WMoSe4 (P-6m2), +1.6% biaxial strain in the (0001) plane by TASK → m_e* 0.73 m_0
vanadium niobium nitride VNbN₂ (P3m1, No. 156), lattice fixed to that of TaNbN₂ by DFT (LDA) → D(E) averaged from about 0.2 eV below to about 0.2 eV above E_F 0.536 states/eV per atom, mean Fermi velocity ⟨v_F⟩ 2.347 10⁵ m/s